{"compound": "O-deficient, Mg-doped monoclinic HfO2 (P21/c), 6.25% of cation sites holding Mg and 3.12% of O sites empty for charge neutrality", "system": "clamped to the polar phase's (001) plane at 0% biaxial strain, in its own lowest orientation, one quasi-random Hf30Mg2O62 cell", "method": "r2SCAN+rVV10", "mean Bader charge on Mg atoms [e]": 1.77, "mean Bader charge on Hf atoms [e]": 2.71, "mean Bader charge on O atoms [e]": -1.37}
{"compound": "polar orthorhombic (Pca21) HfO2 with Mg on 3.12% of the cation sites and compensating vacancies on 1.56% of the O sites", "system": "(001) film at -2% biaxial strain, one quasi-random Hf31MgO63 cell", "method": "r2SCAN+rVV10", "mean Bader charge on Mg atoms [e]": 1.76, "mean Bader charge on Hf atoms [e]": 2.72, "mean Bader charge on O atoms [e]": -1.37}
{"compound": "magnesium-doped Hf0.5Zr0.5O2, antipolar orthorhombic phase (Pbca), 3.12% of cation sites doped, 1.56% of oxygen sites vacant as compensation", "system": "clamped to the polar phase's (001) plane at -2% biaxial strain, in its own lowest orientation, one quasi-random Zr16Hf15MgO63 cell", "method": "r2SCAN+rVV10", "mean Bader charge on Mg atoms [e]": 1.77, "mean Bader charge on Hf atoms [e]": 2.72, "mean Bader charge on Zr atoms [e]": 2.69, "mean Bader charge on O atoms [e]": -1.36}
{"compound": "vacancy-compensated Mg-doped Pca2₁ ZrO2, Mg on 3.12% of cation sites and vacancies on 1.56% of O sites", "system": "clamped to the polar phase's (111) plane at -1% biaxial strain, in its own lowest orientation, one quasi-random Zr31MgO63 cell", "method": "r2SCAN+rVV10", "mean Bader charge on Mg atoms [e]": 1.77, "mean Bader charge on Zr atoms [e]": 2.69, "mean Bader charge on O atoms [e]": -1.35}